| formula | symmetry | theory | net spin moment [μB per atom] |
|---|---|---|---|
| LaAcF6 | P-6m2, #187 | DFT-r2SCAN | 0.00 |